DFT results

Formula; Space group; System; Functional; Remark; Isotropic part of the ¹⁷O hyperfine tensor [MHz]; A_dip(¹⁷O) (A∥ = A_iso + 2A_dip) [MHz]
ordered Hf0.5Zr0.5O2; Pc; defect pair of La substituting for Zr and W substituting for Hf, polar orthorhombic phase, Hf and Zr in alternate (001) planes, charge -2, spin 3/2, about C1 symmetry, nucleus: O with 2 Zr at 2.01 to 2.14 Å and 1 W at 2.06 Å, 2.06 Å from the atom with the most spin; r2SCAN on HSE06 geometries; in a test radical the isotropic part was over 25% off the all-electron value; -7.37; 1.99